DFT results

Q: What does HSE06-D3(BJ)//r²SCAN+rVV10 give for a full inhibitor layer of trimethoxy(phenyl)silane (bound by SiPh(OMe)3 + H* → SiC8H11O2* + CH4O) on amorphous SiO2 with 4.1 OH/nm² (1.45 nm² periodic slab, molecular surface concentration 2.1 nm⁻²) (remark: r2SCAN+rVV10 missed its lab check on layers' densities and losses; one patch of a glass that a learned potential made; the slab has a lower form; this layer may not form)?
A: The mean energy of reaction per molecule is -0.91 eV and the reaction energy for reinstating the most weakly bound molecule in the layer is -1.11 eV.

Task: estimate the HSE06 on r²SCAN geometries result for a Ga atom (bonded to 4 O; 2.68 Å from the defect) at interstitial H (charge -1; as a hydroxyl; nearest metals Ga at 2.4 Å, Ga at 2.5 Å, Ga at 2.7 Å, In at 2.8 Å and Ga at 2.9 Å) in non-crystalline InGaZnO4 (remark: such values missed their lab check; a learned potential made the glass; it may ionize in a larger cell; metals trap two of the electrons, and in HSE06 such forms are almost never as stable as charge +1).
Answer: ⁷¹Ga quadrupole coupling constant (C_Q) 21.5 MHz

Q: What does PBEsol ΔSCF on r²SCAN+rVV10 geometries give for a surface Hf atom (bonded to 6 O, and to S of the adsorbate; 1.8 Å below the adsorbate-free surface's top heavy atom) beside intact adsorbed HexSH on hydroxylated monoclinic HfO2(-111), with 2.3 terminal OH and 2.3 bridging OH per nm² (coverage 0.76 per nm²) (remark: its lab check passed, but had no case like this; its calibration, in a metal, may not carry over; less sure for a transition metal in a compound)?
A: The Hf 4f7/2 BE (vs. E_vac of the adsorbate-free surface, one-point calibration to experiment) is 21.04 eV.

Task: estimate the r²SCAN molecular dynamics result for a recoiling Si atom in silicon (Fd-3m) (coordination 4 Si, 144-atom box, 0 K, recoil angle ≈3° to [221] and 19° to a PKA-to-neighbor bond vector, impact parameter b = 0.8 Å for Si 2.2 Å ahead).
Answer: maximum PKA displacement at a recoil energy of 6.91 eV 0.89 Å, maximum PKA displacement at a recoil energy of 8.29 eV 1.02 Å, maximum PKA displacement at a recoil energy of 9.95 eV 1.28 Å, maximum PKA displacement at a recoil energy of 11.9 eV 1.74 Å, maximum PKA displacement at a recoil energy of 14.3 eV 2.19 Å and maximum PKA displacement at a recoil energy of 15.7 eV 2.36 Å